DFT results

Q: What does GGA-PBEsol give for the (001) surface plane of tungsten titanium oxide (WTiO4) in P21 (slab thickness = 15.2 Å)?
A: The surface energy is 1.65 J/m2.

Task: estimate the GGA-PBEsol result for the neutral Mg self-interstitial in magnesium lead sulfide (MgPb3S4) in C2/m (48-atom host supercell, chemical potentials taken from the elemental phases) (remark: doubtful).
Answer: formation energy 0.70 eV

Task: estimate the GGA-PBEsol result for MnAu6Ag2 in C2/m.
Answer: lowest optical phonon at the zone centre (negative if imaginary) 49.08 cm⁻¹

Task: estimate the SOGGA result for zirconium gallium oxide (Zr3GaO) in Cmcm.
Answer: formation energy -1.48 eV/atom

Q: What does HSE give for a neutral O interstitial in TlGeSbBr6 in P312 (27-atom cell, from the pure elements) (remark: doubtful: it includes the strain energy of another functional's geometry)?
A: The formation energy is 3.15 eV.

Task: estimate the r²SCAN result for the (110) surface of Zr2Ti2CrN5 in I4/mmm (8.7 Å film).
Answer: surface energy 1.27 J/m2

Q: What does rev-vdW-DF2 give for a neutral missing Pt atom (next to 5 Se and 1 Te) in Pt4SSe4Te3 in Cm (24-atom host supercell, chemical potentials taken from the elemental phases) (remark: doubtful: it includes the strain energy of another functional's geometry)?
A: The formation energy is 2.19 eV.

Q: What does HSE06+D3 give for a 2D sheet of copper tin bromide (Cu2SnBr6) in R-3 (layer count 1)?
A: The theoretical band gap is 1.79 eV.

Q: What does AM05 give for the (11-20) surface of NiAgF2 in R-3m (8.7 Å film) (remark: doubtful)?
A: The density of states within about 0.2 eV of the Fermi level is 0.327 states/eV per atom and the spin polarisation near the Fermi level is -71.13 %.

Q: What does r²SCAN give for cobalt rhodium sulfide (CoRh2S4) in Fd-3m?
A: The theoretical band gap is 0.00 eV.

Task: estimate the GGA-PBEsol result for the neutral O self-interstitial in SrMnAsO6 in P312 (supercell of 27 atoms) (remark: doubtful: the cell isn't fully relaxed).
Answer: density of states within about 0.4 eV of the Fermi level 0.270 states/eV per atom, spin polarisation near the Fermi level 97.61 %, net spin moment of the cell 6 μB and largest spin moment on one atom 2.056 μB

Q: What does PET-OMat-S (machine-learned potential) give for BaAu2Sn in P63/mmc?
A: The formation energy is -0.58 eV/atom.

Q: What does r²SCAN give for the (10-11) surface plane of intermetallic HfFe6Sn6 in P6/mmm (slab thickness = 12.2 Å) (remark: not the ground state)?
A: The density of states within about 0.2 eV of the Fermi level is 0.485 states/eV per atom, the spin polarisation near the Fermi level is -22.25 % and the largest spin moment on one atom is 2.954 μB.

Task: estimate the vdW-DF-C09 result for Pb substituting for Si in Nb5Cu4Si4 in I4/m (1 in 12).
Answer: density of states within about 0.4 eV of the Fermi level 0.354 states/eV per atom

Q: What does DFT-LDA give for the (010) surface plane of intermetallic MnNi5 in Cmmm (slab thickness = 10.5 Å)?
A: The theoretical band gap is 0.00 eV.

Task: estimate the DFT-LDA result for the (11-20) surface plane of calcium mercury bromide (CaHgBr2) in R-3m (slab thickness = 6.2 Å).
Answer: surface energy 0.30 J/m2

Q: What does HSE give for the neutral Nb self-interstitial in titanium niobium nitride (Ti3NbN) in Pm-3m (35-atom host supercell, chemical potentials taken from the elemental phases) (remark: doubtful: it includes the strain energy of another functional's geometry)?
A: The formation energy is 5.32 eV.

Q: What does SevenNet-0 (machine-learned potential) give for intermetallic Hf3Fe in Cmcm?
A: The formation energy is -0.19 eV/atom.

Task: estimate the r2SCAN+D3(BJ) result for a Zr-for-Y substitution in intermetallic YAl6 in P4/nbm (site fraction 1/4) (remark: doubtful: it includes the strain energy of another functional's geometry).
Answer: substitution energy 0.78 eV

Task: estimate the PET-MAD-S 1.6 (machine-learned potential) result for barium palladium phosphide (BaPdP) in P-6m2.
Answer: lowest optical phonon at the zone centre (negative if imaginary) 98.61 cm⁻¹

Task: estimate the PET-OMat-S (machine-learned potential) result for intermetallic ZrTi2Mn in P4/mmm.
Answer: bulk modulus 117 GPa

Q: What does r2SCAN+rVV10 give for a 2D sheet of thallium rhenium bromide (Tl2ReBr6) in C2/m (2-layer slab) (remark: not the ground state)?
A: The magnetic moment is 0.33 μB/atom.

Q: What does PBEsol+D3(BJ) give for the (11-20) surface plane of SrSbAsO6 in P312 (slab thickness = 7.7 Å)?
A: The electron affinity is 4.69 eV.

Q: What does r2SCAN+D3(BJ) give for a S-for-I substitution (site 2 of 5) in niobium iodide (NbI5) in P21/c (site fraction 1/20)?
A: The substitution energy is 0.99 eV.

Q: What does RPA@r2SCAN give for V6RhNi in Pm-3?
A: The formation energy is -0.24 eV/atom.

Task: estimate the r2SCAN+rVV10 result for an Au-for-Ni substitution (site 2 of 5) in titanium nickel antimonide (TiNi12Sb3) in P4/mmm (Au doping level: 4.17%).
Answer: density of states within about 0.4 eV of the Fermi level 0.686 states/eV per atom

Task: estimate the r²SCAN result for the (10-10) surface of kotulskite (PdTe) in P63/mmc (14.4 Å film).
Answer: surface energy 0.46 J/m2

Q: What does PET-OMat-S (machine-learned potential) give for In8Al4P6Sb3As3 in Cm?
A: The formation energy is -0.24 eV/atom.

Q: What does N12 give for the (110) surface of Ir3Se2Te4 in C2/m (3.9 Å film)?
A: The theoretical band gap is 0.00 eV.

Q: What does r²SCAN give for BaAg2SnS2Se2 in C2?
A: The volume is 27.0 Å³/atom.

Q: What does HISS give for the (110) surface plane of rubidium mercury oxide (Rb4Hg2O) in C2/m (slab thickness = 8.2 Å)?
A: The work function is 1.82 eV.

Q: What does GGA-PBEsol give for barium rhodium arsenide (Ba4RhAs) in P-1?
A: The theoretical band gap is 0.00 eV.